When tetragonal Na7EuBe8SiO4(AsO4)7 (I-4) is calculated with r²SCAN, the theoretical density is 3.53 g cm⁻³, the decomposition energy (negative if stable) is 23 meV atom⁻¹ and the cohesive energy is 4.99 eV per atom.
We ran r²SCAN on orthorhombic Ac3Cu4Si4 (Immm) and found that its theoretical density is 7.55 g cm⁻³, its decomposition energy (negative if stable) is 50 meV atom⁻¹, its cohesive energy is 4.59 eV per atom and its DOS(E_F) is 0.41 per eV per atom.
When rhombohedral RbSc2Hf5N8 (R-3m) is calculated with LDA, the theoretical density is 10.20 g cm⁻³, the decomposition energy (negative if stable) is 13 meV atom⁻¹ and the DOS(E_F) is 0.19 per eV per atom.
We ran r²SCAN+U on monoclinic Al3VO6 (C2) and found that its theoretical density is 4.25 g cm⁻³ and its decomposition energy (negative if stable) is 16 meV atom⁻¹.
When orthorhombic Ta2TcB2 (Pnnm) is calculated with r²SCAN, the theoretical density is 13.48 g cm⁻³, the decomposition energy (negative if stable) is 39 meV atom⁻¹, the cohesive energy is 7.64 eV per atom and the DOS(E_F) is 0.31 per eV per atom.
We ran r²SCAN on monoclinic CaTi2Nb4N10 (P2_1/m) and found that its theoretical density is 5.22 g cm⁻³, its decomposition energy (negative if stable) is 42 meV atom⁻¹ and its cohesive energy is 6.28 eV per atom.
When La32Sn23 (I-4) is calculated with r²SCAN, the theoretical density is 6.28 g cm⁻³, the decomposition energy (negative if stable) is 22 meV atom⁻¹, the cohesive energy is 4.54 eV per atom and the DOS(E_F) is 0.54 per eV per atom.
When orthorhombic CrPt4Ga2 (Ibam) is calculated with r²SCAN, the theoretical density is 15.20 g cm⁻³, the cohesive energy is 5.04 eV per atom and the DOS(E_F) is 0.313 per eV per atom.
We ran r²SCAN on CrMn4Si2 (P4/nmm) and found that its theoretical density is 6.11 g cm⁻³, its decomposition energy (negative if stable) is 61 meV atom⁻¹, its cohesive energy is 3.91 eV per atom and its DOS(E_F) is 0.65 per eV per atom.
When orthorhombic MgAl6SiAs8 (Pmn2_1) is calculated with r²SCAN, the theoretical density is 3.67 g cm⁻³, the decomposition energy (negative if stable) is 15 meV atom⁻¹ and the cohesive energy is 3.74 eV per atom.
Experiment gives HgF2 (Fm-3m) a cohesive energy of 2.25 eV per atom (heats of formation). When HgF2 (P63mc) is calculated with r²SCAN+rVV10, the theoretical density is 9.52 g cm⁻³, the decomposition energy (negative if stable) is 37 meV atom⁻¹ and the cohesive energy is 2.46 eV per atom.
We ran PBEsol on cubic Ag2Pd2O7 (Fd-3m) and found that its theoretical density is 7.34 g cm⁻³, its decomposition energy (negative if stable) is 65 meV atom⁻¹ and its DOS(E_F) is 0.56 per eV per atom.
Experiment gives Y3Ni2 (P41212) a density of 5.52 g/cm³ (X-ray density, X-ray diffraction). We ran r²SCAN on monoclinic Y3Ni2 (C2/m) and found that its theoretical density is 5.62 g cm⁻³, its decomposition energy (negative if stable) is 5 meV atom⁻¹, its cohesive energy is 4.63 eV per atom and its DOS(E_F) is 0.80 per eV per atom.
When Ba2Zr6N9 (P-31m) is calculated with r²SCAN, the theoretical density is 6.14 g cm⁻³, the decomposition energy (negative if stable) is 3 meV atom⁻¹, the cohesive energy is 6.48 eV per atom and the DOS(E_F) is 0.12 per eV per atom.
We ran r²SCAN on hexagonal LaCu2Si (P6_3/mmc) and found that its theoretical density is 6.56 g cm⁻³, its decomposition energy (negative if stable) is 83 meV atom⁻¹, its cohesive energy is 4.52 eV per atom and its DOS(E_F) is 0.38 per eV per atom.
When tetragonal Ba4Zr3TiO12 (P4/mmm) is calculated with r²SCAN, the theoretical density is 6.14 g cm⁻³, the decomposition energy (negative if stable) is 12 meV atom⁻¹ and the cohesive energy is 6.74 eV per atom.
When orthorhombic K3TaS4 (Pnma) is calculated with r²SCAN+rVV10, the theoretical density is 3.09 g cm⁻³, the decomposition energy (negative if stable) is -197 meV atom⁻¹ and the cohesive energy is 4.41 eV per atom.
We ran r²SCAN on triclinic Y3BiO7 (P-1) and found that its theoretical density is 6.41 g cm⁻³, its decomposition energy (negative if stable) is -33 meV atom⁻¹ and its cohesive energy is 6.14 eV per atom.
When NaAlTe2 (Pna21) is calculated with r²SCAN+rVV10, the theoretical density is 4.02 g cm⁻³, the decomposition energy (negative if stable) is 17 meV atom⁻¹ and the cohesive energy is 3.27 eV per atom.
When orthorhombic Ta13Fe2 (Pnnm) is calculated with r²SCAN, the theoretical density is 15.68 g cm⁻³, the decomposition energy (negative if stable) is 42 meV atom⁻¹, the cohesive energy is 7.51 eV per atom and the DOS(E_F) is 0.73 per eV per atom.
When triclinic Ca23ZrW7PoO48 (P-1) is calculated with r²SCANh, the theoretical density is 5.27 g cm⁻³ and the decomposition energy (negative if stable) is 31 meV atom⁻¹.
We ran r²SCAN on AlIrF6 (P21/c) and found that its theoretical density is 6.15 g cm⁻³, its decomposition energy (negative if stable) is 22 meV atom⁻¹ and its cohesive energy is 4.68 eV per atom.
When orthorhombic TiNbGe4 (F222) is calculated with r²SCAN+rVV10, the theoretical density is 7.52 g cm⁻³, the decomposition energy (negative if stable) is 22 meV atom⁻¹, the cohesive energy is 5.05 eV per atom and the DOS(E_F) is 0.33 per eV per atom.
We ran r²SCAN+rVV10 on triclinic CsIn2Te4 (P-1) and found that its theoretical density is 4.57 g cm⁻³ and its cohesive energy is 2.84 eV per atom.
We ran r²SCAN on cubic ThZrO4 (Fd-3m) and found that its theoretical density is 8.36 g cm⁻³, its decomposition energy (negative if stable) is 120 meV atom⁻¹ and its cohesive energy is 7.66 eV per atom.
When orthorhombic Sr7Cu24PdO32 (Cmm2) is calculated with r²SCAN+U, the theoretical density is 5.42 g cm⁻³ and the decomposition energy (negative if stable) is 54 meV atom⁻¹.
When Sb2O5 (C2/c) is measured, the density is 6.7 g/cm³ and the cohesive energy is 4.2 eV per atom. When monoclinic Sb2O5 (antimony pentoxide) (C2/c) is calculated with r²SCAN, the theoretical density is 6.65 g cm⁻³ and the cohesive energy is 4.17 eV per atom.
In the lab, Si3N4 (P63/m) shows a density of 3.1 g/cm³ (β, ceramic, hot-pressed). In the lab, Si3N4 (hexagonal) shows a cohesive energy of 5.93 eV per atom (atomization energy from thermochemical data at 298 K). When beta-Si3N4 (P63/m) is calculated with r²SCAN, the theoretical density is 3.20 g cm⁻³, the decomposition energy (negative if stable) is -498 meV atom⁻¹ and the cohesive energy is 6.01 eV per atom.
We ran r²SCAN on tetragonal Ta19Nb4PbBi (P4mm) (spin-paired calculation) and found that its theoretical density is 14.68 g cm⁻³, its cohesive energy is 7.26 eV per atom and its DOS(E_F) is 1.148 per eV per atom.
When tetragonal MgTiON (P4/nmm) is calculated with r²SCAN, the theoretical density is 4.51 g cm⁻³, the decomposition energy (negative if stable) is 36 meV atom⁻¹, the cohesive energy is 5.93 eV per atom and the DOS(E_F) is 0.24 per eV per atom.
When Zr2Be2Sb (R-3m) is calculated with r²SCAN, the theoretical density is 5.97 g cm⁻³, the decomposition energy (negative if stable) is 179 meV atom⁻¹, the cohesive energy is 4.71 eV per atom and the DOS(E_F) is 0.68 per eV per atom.
We ran r²SCAN on tetragonal Y5Pt3 (I4/mcm) and found that its theoretical density is 8.80 g cm⁻³, its cohesive energy is 5.75 eV per atom and its DOS(E_F) is 1.021 per eV per atom.